Calculated properties

At the MACE-MPA-0 (machine-learned potential) level, MgMnBr6 in P-1 shows a volume of 28 Å³ per atom.